Simulation summary

Task: estimate the HSE06 on r2SCAN geometries result for an O atom (bonded to 2 In, 1 Ga and 1 Zn; 3.92 Å from the defect) at interstitial H (charge +1; as a hydroxyl; nearest metals In at 2.4 Å, Zn at 2.5 Å, Zn at 2.6 Å, In at 2.6 Å and Ga at 2.7 Å) in amorphous InGaZnO4 (remark: such values missed their lab check; a learned potential made the glass).
Answer: ¹⁷O QCC (C_Q) -2.75 MHz